CF4/β-Si3N4(0001) with 6.0 F nm⁻² and 6.0 NH nm⁻², non-dissociative adsorption, θ = 0.67 nm⁻² | r²SCAN+rVV10 | shortest nonbonded distance from adsorbate F to surface H 2.31 Å | largest change in C-F bond length on adsorption 0.012 Å